First-principles data

According to HSE06 on r²SCAN+rVV10 geometries, wurtzite AlN doped with 27.1% Sc on the cation sites (uniform switching path through layered-hexagonal, (0001) film, ε_biax = -1%, one quasirandom Al35Sc13N48 cell) (remark: not checked against measurements) has a switching barrier of 345.3 meV per formula unit. According to HSE06 on r²SCAN+rVV10 geometries, the noncentrosymmetric orthorhombic Pca2₁ polymorph of HfO2 (biaxial strain +3% in the (001) film plane, domain-wall-free switching through Pbcm with oxygen anions penetrating the cation planes) (remark: not checked against measurements) has a switching barrier of 215.5 meV per formula unit. At the PBEsol level, wurtzite Zn0.67Mg0.33O doped with Ge (2.08% of cation sites), charge-compensated by cation vacancies (2.08% of cation sites) (fully relaxed, one Zn30Mg16GeO48 SQS, lowest unconstrained polarization switching pathway found for 48 f.u.) (remark: not checked against measurements) shows a switching barrier of 39.8 meV per formula unit. At the LDA level, polar orthorhombic (Pca21) ZrO2 with C on 3.12% of the cation sites (stress-free, one quasi-random Zr31CO64 cell, uniform polarization reversal through the tetragonal structure) (remark: not checked against measurements) shows a switching barrier of 84.3 meV per formula unit, an energy of the reversed state relative to the start, with the dopants left in place of 0.0 meV per formula unit and a spontaneous polarization (half the charge switched along c) of 53.4 μC/cm².